DFT results

crystal, symmetry, system, functional, remark, density of states within about 0.2 eV of the Fermi energy [states/eV per atom]
AlSnS2, I4/mcm, "(100) surface, 11.7 Å film", DFT (PBEsol), doubtful, 0.258